Crystal  Symmetry  System  Method  Surface energy [J/m2]
LaZn₂As₂  P3̄m1, no. 164  (101̄1) surface, 9.7 Å film  SevenNet-0 (machine-learned potential)  0.39
TiSe  P6̄m2, no. 187  (112̄0) surface, 11.8 Å film  SevenNet-l3i5 (machine-learned potential)  0.89